formula; case; functional; minimum Zn-W internuclear distance [angstrom]; q_Bader(Zn solute) [e]; expansion normal to the boundary relative to the clean boundary [angstrom]
Zn impurity at the bcc W Σ9 (114)[11̄0] symmetric tilt GB; substitutional (W replaced), solute loading 4.69 atoms per nm²; r2SCAN; 2.57; -0.35; -0.30